RPBE+SOC run on MnP-type NiSi, As replacing Si (As_Si), 25% As finished: N(E) within ~0.4 eV of E_F = 0.370 states/eV per atom